1. Sc5Pd4Si6(103) surface (Immm, no. 71): r2SCAN+rVV10 specific surface energy 1.87 J/m2